{"compound": "LiCrRu2", "space_group": "Fm-3m", "method": "DFT-r2SCAN", "calculated band gap [eV]": 0.0}